Crystal, System, Functional, Quadrupole coupling eQVzz/h of ²⁷Al [MHz], Net spin on the atom (in its Voronoi cell) [electrons]
wurtzite AlN, "substitutional Ir impurity at the Al site, charge -1, spin 3/2, about C3v symmetry, nucleus: Al with 4 N at 1.88 to 1.90 Å, 5.3 Å from the atom with the most spin, mean of 6 alike", DD-PBE0 on HSE06 geometries, 1.83, 0.001